DFT results

PBEsol run on Mn3FeAu8Zn4 in Pm-3m finished: density of states within about 0.4 eV of the Fermi level = 0.492 states/eV per atom, spin polarisation near the Fermi level = -40.53 %, largest spin moment on one atom = 3.726 μB, magnetocrystalline anisotropy (positive for an easy axis) = 0.000 meV/atom, magnetocrystalline anisotropy per volume (positive for an easy axis) = 0.000 MJ/m³, orbital moment of the most magnetic element = -0.020 μB